iron-doped Hf0.5Zr0.5O2 in the polar Pca2_1 phase, Fe on 18.8% of cation sites with compensating V_O on 4.69% of O sites, stress-free, one Hf13Zr13Fe6O61 SQS, monodomain, 1 = long axis, 3 = polarization direction with fluorite as the nonpolar reference
functional: r2SCAN+rVV10
remark: not checked against measurements; an electronic state is unsure
C11: 325 GPa
C22: 357 GPa
C33: 347 GPa
C23: 120 GPa
C13: 106 GPa
C12: 136 GPa

gas-phase reaction Cr(vtms)(CO)5 → Cr(vtms)(CO)4 + CO, vtms: vinyltrimethylsilane
functional: CCSD(T)//PBE0-D3(BJ)
remark: the program warned about an electronic state
ΔH_diss(298 K) of the bond: 122.2 kJ/mol

CdS in #186, slip by 1/3[-12-10] on (10-10), cut at d = 2.35 Å, in-plane biaxial strain ε∥ = +2% (tension positive)
functional: HSE06 on r2SCAN geometries
remark: not checked against measurements
unstable stacking fault energy γ_usf with in-plane relaxation also allowed: 619 mJ/m²

m-ZrO2, Cu at the Zr position, charge +2, spin 3/2, about C1 symmetry, nucleus: Zr with 7 O at 2.04 to 2.36 Å, 2.36 Å from the atom with the most spin
functional: HSE06
remark: hardly checked against measurements for such a metal; a lower, rearranged state exists; the ground state is unsure; the isotropic part is numerically unsure by about 3 MHz; the isotropic part lacks core polarization
zirconium-91 principal hyperfine coupling (smallest in magnitude): 5.71 MHz
A(⁹¹Zr) principal value (middle in magnitude): 6.18 MHz
⁹¹Zr hyperfine interaction tensor eigenvalue of greatest magnitude: 6.44 MHz

gas-phase dissociative ionization e⁻ + Al(NEtMe2) → Al + NEtMe2⁺ + 2 e⁻
functional: CCSD(T)//ωB97X-D3(BJ)
remark: not checked against measurements
reaction threshold energy from thermochemistry at 0 K: 8.36 eV

adsorbed CH on the (321) surface of molybdenum, in-plane cell area 1.11 nm²
functional: r2SCAN+rVV10//rev-vdW-DF2
integral formation energy per adsorbate at 0.9 nm⁻², CH4(g)/H2(g) references: 0.45 eV
integral formation energy per adsorbate at 3.6 nm⁻², CH4(g)/H2(g) references: 0.37 eV
integral formation energy per adsorbate at 5.4 nm⁻², CH4(g)/H2(g) references: 0.36 eV
integral formation energy per adsorbate at 7.2 nm⁻², CH4(g)/H2(g) references: 0.44 eV

gas-phase DEA channel Ge(NH2)2 + e⁻ → Ge(NH2)⁻ + NH2
functional: CCSD(T)//ωB97X-D3(BJ)
remark: not checked against measurements
reaction threshold energy from thermochemistry at 0 K: 3.38 eV

gas-phase reaction SiF(NMe2)3 → SiF(NMe2)2 + NMe2
functional: a collision-limit estimate on ωB97M(2)//PBE0-D3(BJ)
remark: not checked against measurements
log10 k∞ (s⁻¹), upper bound, 200 °C: -26.9
log10 k∞ (s⁻¹), upper bound, 300 °C: -18.6
log10 k∞ (s⁻¹), upper bound, 400 °C: -12.8

4H-SiC, Mn at the C position, lattice site of multiplicity 2 and Wyckoff letter a, bonded to 4 Si, bond lengths averaging 1.89 Å
functional: HSE06
remark: this method missed its lab check on levels
emission FWHM at 300 K for electron capture in charge state +2: 0.47 eV

O vacancy with 2 added F atoms near the amorphous Al2O3/amorphous InGaZnO4 interface, at a depth of 1.2 Å in amorphous Al2O3 from interface 1
functional: HSE06
remark: one site in one model; shallow levels aren't counted
only stable charge state within the gap of amorphous InGaZnO4: 0.00 e

C1-structure NiSi2(111) with Si termination and one F adatom per simulation cell, termination whose next layer down is (Ni) at a depth of 0.78 Å, periodic surface cell of 151 Å²
functional: PBEsol + Boltzmann transport
remark: the same calculation in r2SCAN missed its lab check on pure metals
diffuse scattering fraction 1 - p (0 for specular scattering): 0.526
thickness-normalized surface resistivity contribution, Δρ·t per surface, thick film: 14.91 μΩ cm nm
diffuse-scattering cross-section of a single defect: 4.3 Å²
Δ(ρt)/nd with nd in nm⁻² (clean surface as reference): 1.22 μΩ cm nm

the gas-phase reaction Mo(iBu)F5 → MoF5 + iBu
functional: PBE0-D3(BJ)
Mo-L bond length in the reactant (L = leaving ligand, bound through C): 2.117 Å
total Wiberg-Mayer bond order to the dissociating ligand: 0.86
relaxed force constant of the dissociating bond: 204 N/m
q_Bader(leaving ligand) in the reactant: 0.02 e
ΔE_elec for dissociation into unrelaxed fragments: 230 kJ/mol

bare W(110), reaction [C4H10O3P]* + Mo(CO)6 → [C4H10O3P]Mo(CO)5* + CO at a full inhibitor layer of butylphosphonic acid (bound by BuPO3H2 → PC4H10O3* + ½ H2; 5.4 per nm²), less one molecule per cell,, 1.48 nm² cell, gas at 10 Pa
functional: transition-state theory on rev-vdW-DF2//r2SCAN+rVV10
remark: not checked against measurements; a higher saddle may lie on the way; from a constrained structure, not a true saddle; the reference layer relaxed to a lower form; the separated products may be too high; with estimated vibrations
log10 of net reaction events per site per second at 150 °C, disregarding competing reactions: -22.2
log10 of net reaction events per site per second at 250 °C, disregarding competing reactions: -18.4
log10 of net reaction events per site per second at 350 °C, disregarding competing reactions: -15.7

bare Pt(111), reaction MoO2Cl2 → MoO2Cl* + Cl* at a full inhibitor layer of ethanol (bound by EtOH → C2H5O* + ½ H2; 4.2 per nm²), less one molecule per cell,, 1.67 nm² cell
functional: rev-vdW-DF2//r2SCAN+rVV10
remark: not checked against measurements; a lower path may exist; from a constrained structure, not a true saddle; the top may be a constrained point on the way into the layer
energy of the transition state with respect to the separated reactants: 0.05 eV
transition-state destabilization by the inhibitor (positive if raised), inhibited minus uninhibited surface at their respective best sites: 1.14 eV

the gas-phase dissociative electron attachment e⁻ + SiOCl → SiO + Cl⁻
functional: CCSD(T)//ωB97X-D3(BJ)
remark: not checked against measurements
reaction threshold energy from thermochemistry at 0 K: -1.76 eV

the 180° domain wall on (11-20) in wurtzite GaN, the armchair inversion boundary
functional: PBEsol
remark: not checked against measurements
domain wall energy density: 371.5 mJ/m²
Peierls energy barrier for one-step translation of the whole domain wall: 304.1 mJ/m²
polarization change across the domain wall: 267.6 μC/cm²